DFT results

## yttrium scandium nitride YSc2N3 [P2/m], V_{N}^0 (site 3 of 4), 24-atom simulation cell
DFT-PBEsol results
mean outward shift of the defect site's first shell of neighbours: 0.080 Å
largest shift of a host atom: 0.111 Å